First-principles data

According to DFT-r2SCAN, Bi₂GeS (#122) (remark: without LO-TO splitting) has a highest Γ-point phonon frequency of 196 cm-1.

According to MS2, LaAu₅ (#123) has a density of states N(E) averaged over approximately E_F ± 0.2 eV of 0.346 states/eV per atom.